DFT results

Compound & Case & Functional & Remark & Result \\
\hline
BAs (F-43m) with Si on 6.25% of the As sites (2.3×10²¹ cm⁻³) & periodic array of neutral dopants, at the undoped r2SCAN lattice, no spin-orbit coupling & DFT-r2SCAN & the same calculation in HSE06 missed its lab check & rigid-band m*_opt of the dopant-free host at matched hole concentration 0.379 mₑ; bare plasma energy for the same number of holes in the rigid bands of the undoped host 2.88 eV \\
bare α-quartz SiO2(0001), closed by siloxane bridges & etch step (*O)SiF3 + H2O(g) → *OH + SiF3(OH)(g) (H2O breaking the last Si-O back bond; once the site has reacted with 3 HF), 1.44 nm² cell & HSE06-D3(BJ)//r2SCAN+rVV10 & r2SCAN+rVV10 missed its lab check on barriers & E(TS) − E(adsorbed reactants) 1.35 eV; barrier height relative to the separated reactants 0.78 eV; transition-state energy relative to the adsorbed products 1.23 eV \\
a Zn vacancy near the interface of amorphous HfO2 on amorphous InGaZn4O7 & 2.2 Å into the amorphous InGaZn4O7 from interface 1 & TASK & one site in one model; the glass itself may hold the carrier; the defect moves or rebonds away from this site; includes a wider rearrangement of the stack; the same calculation in HSE06 missed its lab check & +1/-2 CTL referenced to the VBM of amorphous InGaZn4O7 0.46 eV \\
amorphous GaZnO_x (Ga/Zn = 2/1) & Ga atom (with a share of the trapped electrons; neighbours O at 1.88, 1.89 and 1.95 Å; nearest metal Ga at 2.62 Å; 1.5 Å from the defect) at an O vacancy (charge 0; the missing O was bonded to 2 Ga and 1 Zn; nearest metals Ga at 1.5 Å, Ga at 1.5 Å, Zn at 2.3 Å, Ga at 2.9 Å and Ga at 3.3 Å) & DFT-r2SCAN & such values missed their lab check; a learned potential made the glass & nuclear quadrupole coupling constant C_Q of ⁷¹Ga 17.6 MHz; asymmetry parameter η of the electric field gradient tensor 0.74 \\
C-type yttria & Cl(O) defect, net magnetization 1 μB (q = 0), 2 μB (q = -1) & DFT-HSE06 & from an extrapolated curve; such values missed their lab check & structural relaxation energy of the q = -1 state from the atomic positions of the q = 0 state 1.18 eV; Huang–Rhys factor S for relaxation in charge state -1 from the geometry of charge state 0 31 \\
bromellite (beryllia) & B(Be)-F(O) associate, lowest formation energy configuration for each q & DFT-r2SCAN & not checked against measurements & trap level Et − Ev (+/0) 5.49 eV; pressure derivative of the (+1/0) level position above the valence-band maximum 14 meV/GPa; d(EC − ET)/dp, +1/0 level 35 meV/GPa \\
dissociation of adsorbed CCCHO into adsorbed CHCC and O on Ir(100) & - & r2SCAN+rVV10//rev-vdW-DF2 & not checked against measurements & reaction energy at infinite separation of the adsorbed species 0.40 eV \\
reaction Ni(tmeda)Cl2* → NiCl2* + tmeda* on Ni/Si-terminated NiSi(111) precovered with 2.6 H per nm² & 1.54 nm² cell, tmeda: tetramethylethylenediamine & rev-vdW-DF2 & this method missed its lab check on clean surfaces' barriers; an adsorbed state may be short-lived; the path may rise further; only an estimate, as no saddle converged & activation energy (Ea) relative to the adsorbed reactant state 0.30 eV \\